Al single atom + 2 V_Se (adjacent, both top layer) in free-standing 1H-WSe₂ monolayer, adatom arriving from the upper side, at its relaxed position by r²SCAN+rVV10 (remark: this method missed its lab check) -> height above the sheet's mid-plane 1.51 Å
Pd2 cluster adsorbed on the bare WC(0001) surface with W termination, minimum-energy configuration found, non-reacted with the surface by RPBE (remark: the same calculation in r2SCAN+rVV10 missed its lab check; this method wrongly makes the bulk metal magnetic) -> energy per atom relative to the bulk metal -0.70 eV
Ga₂O₃ (amorphous), O atom (bonded to 3 Ga; 2.58 Å from the defect) at interstitial H (charge -1; as H on metal; nearest metals Ga at 1.5 Å, Ga at 2.9 Å, Ga at 2.9 Å, Ga at 3.0 Å and Ga at 3.0 Å) by HSE06 on r²SCAN geometries (remark: such values missed their lab check; a learned potential made the glass; usually not the lowest form at this charge; includes a lasting rearrangement of the glass) -> quadrupole coupling C_Q of ¹⁷O 5.67 MHz
Ag(111) (clean surface), ordered monolayer of the phosphonic acid C4H11O3P (R-PO(OH)2 → RPO3H* + ½ H2, R = butyl), 3.47 molecules/nm², 1 per cell by BEEF-vdW on rev-vdW-DF2 geometries (remark: not checked against measurements) -> reaction energy per molecule (from the uncoated surface and the gas, negative if favourable) -0.93 eV, work function of the uncoated surface 4.68 eV
β-Si₃N₄(0001) with 6.0 OH/nm² and 6.0 NH/nm², bis(2,4-dimethylpentadienyl)ruthenium adsorbed, 1.50 nm² periodic slab model by transition-state theory on HSE06-D3(BJ)//r²SCAN+rVV10 (remark: not checked against measurements; the slab has a lower form) -> Arrhenius activation energy of molecular desorption (250 °C) 0.83 eV, log10 of the rate constant of molecular desorption in s⁻¹ (150 °C) 7.8, log10 of the rate constant of molecular desorption in s⁻¹ (250 °C) 9.7, log10 of the rate constant of molecular desorption in s⁻¹ (350 °C) 11.0, log10 of the rate constant of molecular desorption in s⁻¹ (450 °C) 11.9
hydroxylated (101̄0) face of wurtzite-phase ZnO with singly coordinated OH at 3.0 nm⁻², bridging OH at 3.0 nm⁻² and molecular H₂O at 3.0 nm⁻², band of the Zn-O stretch of OH2 bonded to Zn (mixed with the skeletal bend at Zn bonded to four O; 4 modes per cell), slab model with a cell area of 1.3 nm² by DFT-PBEsol (remark: not checked against measurements) -> infrared intensity (per cell, field normal to the surface) 19 km/mol
monoclinic HfO2 (space group P21/c), N on O's site next to interstitial F, charge -1, spin 1/2, on the O site with 3 Hf at a mean 2.08 Å, about C1 symmetry, nucleus: N with 3 Hf at 2.10 to 2.15 Å and 1 F at 2.15 Å, part of the defect and with the most spin by r²SCAN on HSE06 geometries (remark: this charge is never the stable one; in a test radical the isotropic part was over 25% off the all-electron value) -> isotropic ¹⁴N hyperfine coupling a 50.3 MHz, axial ¹⁴N hyperfine coupling b (A∥ = a + 2b) 37.7 MHz
amorphous In₃GaZn₂O₈ with an amorphous Al₂O₃ overlayer, O vacancy with added H (charge +3; 2.2 Å into the amorphous In3GaZn2O8 from the interface; nearest its centre are H at 0.0 Å, O at 1.0 Å and O at 1.9 Å) in a stack by PBEsol on HSE06 geometries (remark: atoms' shifts narrowly missed their lab check; one small model of the interface; includes a wider rearrangement of the stack; atoms move off their sites; the passivant doesn't stay bonded at the defect) -> initial-state O 1s binding-energy shift caused by the defect (one atom 1.0 Å from the defect's centre) 2.17 eV, initial-state O 1s binding-energy shift caused by the defect (one atom 1.9 Å from the defect's centre) 0.16 eV, initial-state O 1s binding-energy shift caused by the defect (one atom 2.5 Å from the defect's centre, the lower in value of 2 sorts there) 0.44 eV, initial-state O 1s binding-energy shift caused by the defect (mean over 2 atoms 2.5 Å from the defect's centre, the higher in value of 2 sorts there) 1.02 eV, initial-state Ga 2p binding-energy shift caused by the defect (one atom 2.5 Å from the defect's centre) 0.75 eV, initial-state In 3d binding-energy shift caused by the defect (one atom 2.5 Å from the defect's centre) 0.95 eV
amorphous InGaZnO₄ with a low mass density of 5.24 g cm⁻³, In atom (neighbours O at 2.04, 2.08, 2.09, 2.31, 2.41 and 2.44 Å; nearest metal Zn at 2.83 Å), quenched structure 4, no defects by DFT-r2SCAN (remark: not checked against measurements; a learned potential made the glass) -> initial-state In 1s binding-energy shift (relative to its element's mean in the defect-free film) -0.25 eV
wurtzite-phase Al₀.₈₃Sc₀.₁₇N in which 4.17% vacancies on the cation sublattice are compensated by 4.17% vacancies on the nitrogen sublattice, zero pressure, one Al₃₈Sc₈N₄₆ SQS by DFT-PBEsol -> lattice constant a 3.211 Å, lattice constant c 4.947 Å
Ir(111) with 8.8 O/nm² on the terrace, etch step *IrO + *O → IrO2(g) (the Ir is an adatom, and takes O from the terrace), in-plane supercell area: 1.02 nm2 by rev-vdW-DF2//r²SCAN+rVV10 (remark: not checked against measurements; a structure isn't fully relaxed) -> reaction energy (to the adsorbed products, before desorption) -1.02 eV
amorphous oxide with a metal composition of In:Ga:Zn = 2:1:3, Zn atom (neighbours O at 1.91, 1.95, 2.05 and 2.22 Å; nearest metal Ga at 2.90 Å), quenched structure 2, no defects by r²SCAN ΔSCF (remark: not checked against measurements; a learned potential made the glass) -> core-level Zn 2p binding-energy shift (relative to its element's mean in the defect-free film) 0.87 eV